crystal, space group, system, method, magnetic moment per atom [Bohr magnetons per atom]
vanadium(IV) selenide (VSe2), Imma, -, PBEsol, 0.33
MnCoPdNi, Pmm2, +2.25% biaxial strain in the (100) plane, revPBE, 1.60
Y2FeAlO6, Fm-3m, -, PBE, 0.10
NaAgCuF4, Pc, -, MS2, 0.14